DFT results

Within B3LYP-D4/C-PCM with 12 explicit outer waters, aqueous [La(OH)3(H2O)5] (dodecahedral, singlet) is found to have a ⟨r(La–O_OH)⟩ of 2.492 angstrom, a mean La–O(water) bond distance of 2.728 angstrom, a mean H-bond count with outer waters (solute as donor) of 9.5 and an average number of hydrogen bonds accepted from outer-sphere water molecules of 7.5.